Simulation summary

amorphous Ga<sub>2</sub>O<sub>3</sub> containing an H_i defect (average over samples) was studied in DD-PBE0 + transition-state theory with r²SCAN prefactors (remark: a learned potential made the glass; the activation energy is too high, to judge by measurements), where its log10 of the defect's diffusivity in cm²/s (at 100 °C, Fermi level at the conduction band minimum, with trapping at charge -1) equals -33.9, its log10 of the defect's diffusivity in cm²/s (at 200 °C, Fermi level at the conduction band minimum, with trapping at charge -1) equals -27.0, its log10 of the defect's diffusivity in cm²/s (at 300 °C, Fermi level at the conduction band minimum, with trapping at charge -1) equals -22.4 and its log10 of the defect's diffusivity in cm²/s (at 400 °C, Fermi level at the conduction band minimum, with trapping at charge -1) equals -19.3.
Within DFT-PBEsol, Zn-Si co-doped h-BN-like Al<sub>0.75</sub>Sc<sub>0.25</sub>N (8.33% Zn, 8.33% Si of cation sites), constrained to be planar (unstressed, disorder represented by a single Al<sub>28</sub>Sc<sub>12</sub>Si<sub>4</sub>Zn<sub>4</sub>N<sub>48</sub> quasirandom cell) (remark: not checked against measurements) is found to have an energy relative to the wurtzite phase of 114.2 meV per formula unit.
the gas-phase ion-pair formation e⁻ + GaHMeCl → GaHCl⁺ + CH3⁻ + e⁻ was studied in r²SCAN-D4//ωB97X-D3(BJ) (remark: not checked against measurements), where its thermochemical threshold energy at 0 K equals 10.75 eV.
the gas-phase abstraction ZrF4 + CH3 → ZrF3 + CH3F was studied in ωB97M-V//ωB97X-D3(BJ) (remark: this method missed its lab check on transition metals' reaction enthalpies), where its reaction enthalpy at 298 K equals 183.6 kJ/mol, its Gibbs energy of reaction at 100 °C and 1 bar equals 177.2 kJ/mol, its Gibbs energy of reaction at 200 °C and 1 bar equals 176.5 kJ/mol, its Gibbs energy of reaction at 300 °C and 1 bar equals 176.2 kJ/mol and its Gibbs energy of reaction at 400 °C and 1 bar equals 176.2 kJ/mol.